When a sheet of WMoTe4 is calculated with LDA, the CBM depth below vacuum is 3.83 eV. We ran GGA-PBEsol on a 2D sheet of YAsSe2Te (remark: doubtful) and found that its CBM depth below vacuum is 5.67 eV. When a 2D sheet of InGaS2 (lattice fixed to that of InGaSe2) is calculated with GGA-PBE, the CBM depth below vacuum is 5.14 eV. We ran HSE06@PBE on a sheet of SnSe2 and found that its CBM depth below vacuum is 5.05 eV. We ran r²SCAN on a 2D sheet of HfSTe (+0.75% equibiaxial in-plane strain) (remark: doubtful) and found that its CBM depth below vacuum is 5.25 eV. When a 2D sheet of Sn3SO6 (lattice fixed to that of Pb3SO6) is calculated with GGA-PBEsol, the CBM depth below vacuum is 3.70 eV. We ran GGA-PBEsol on a sheet of HfTiS2Se2 (+0.8% biaxial strain in its plane) and found that its CBM depth below vacuum is 5.52 eV. We ran LAK on a sheet of SnZnTe2 (-1.5% biaxial strain in its plane) (remark: doubtful) and found that its CBM depth below vacuum is 4.57 eV.